Fe7Mn3PdNi3 [P4mm] was studied in PBEsol (remark: doubtful; without LO-TO splitting), where its highest phonon wavenumber at q = 0 (without LO–TO splitting) equals 291 cm^-1.
intermetallic ZrRh₈ [No. 139] was studied in GFN1-xTB (tight binding) (remark: without LO-TO splitting), where its highest phonon wavenumber at q = 0 (without LO–TO splitting) equals 212 cm^-1.